First-principles data

1. Sr3BiO (space group Pm-3m): r²SCAN K0 41 GPa
2. MgCdZn2S4 (space group Cm, monoclinic): MACE-MPA-0 (machine-learned potential) K0 61 GPa
3. Ga2Al3P3As2 (space group Imm2): GFN1-xTB (tight binding) K0 67 GPa
4. LiAsN2 (space group I-42d, tetragonal): HSE06 K0 116 GPa
5. Mg2In2S2Se3 (space group P-3m1, trigonal): PET-OMat-S+D3(BJ) (machine-learned potential) K0 35 GPa
6. Pd2Ga3 (space group P-3m1, trigonal): HSE03 K0 118 GPa
7. MgSbSe2I (space group C2/m, monoclinic): MACE-MPA-0 (machine-learned potential) K0 25 GPa
8. Ti3MoCu2 (space group P4/mmm): PBEsol K0 152 GPa
9. LaRu2RhB2 (space group Cmmm, orthorhombic): PET-OMat-S (machine-learned potential) K0 200 GPa
10. SrCaSe4 (space group P2/c): SevenNet-0 (machine-learned potential) K0 34 GPa
11. Au7Ga (space group Fm-3m, cubic): PBEsol K0 162 GPa
12. Ti2N2S (space group P-3m1, trigonal): PET-OMAD-S (machine-learned potential) K0 177 GPa
13. TiAlB4 (space group P6/mmm), 1 + 1 superlattice: PET-MAD-S 1.6 (machine-learned potential) K0 197 GPa
14. In3AlN3Sb (space group Pmm2, orthorhombic): PBEsol K0 100 GPa
15. CoNi7 (space group Cmmm, orthorhombic): MACE-MPA-0 (machine-learned potential) K0 218 GPa
16. Sr2YAgSe4 (space group P2/m, monoclinic): PBEsol K0 56 GPa
17. LuH2I (space group R-3m): MACE-MPA-0+D3(BJ) (machine-learned potential) K0 41 GPa
18. Sr2ScAgO4 (space group P4/mmm, tetragonal): MACE-MPA-0+D3(BJ) (machine-learned potential) K0 92 GPa
19. AuBS2 (space group P2_1, monoclinic): PBEsol K0 66 GPa
20. hR24-WB3: PET-OMat-S (machine-learned potential) K0 298 GPa
21. Al6P5As (space group P-4m2): PET-OMAD-S (machine-learned potential) K0 80 GPa
22. VTiWSi6 (space group P2, monoclinic): PET-OMAD-S (machine-learned potential) K0 175 GPa
23. Y2CuZnBi2O2 (space group P-4m2): PBEsol K0 71 GPa
24. Cd2Zn3SeTe4 (space group R3m, rhombohedral): Stillinger-Weber (force field) K0 50 GPa
25. Pt5InGe (space group P4/mmm, tetragonal): PBEsol K0 218 GPa
26. MgScZr (space group P3m1): PET-MAD-S 1.6 (machine-learned potential) K0 52 GPa
27. CoRh2Pd (space group I-4m2): PBEsol K0 241 GPa
28. BaCdSn2Te4 (space group P2/m, monoclinic): PET-OMAD-S (machine-learned potential) K0 38 GPa
29. K3Sr3P2Sb (space group P-62m): PET-OMAD-S (machine-learned potential) K0 30 GPa
30. ZnZrO3 (space group Pnma, orthorhombic): SevenNet-0 (machine-learned potential) K0 166 GPa
31. In3B2As5 (space group I-4m2, tetragonal): PET-MAD-S 1.6 (machine-learned potential) K0 77 GPa
32. Mn3Pt2 (space group P4/mmm, tetragonal): PBEsol (remark: not the ground state; doubtful) K0 172 GPa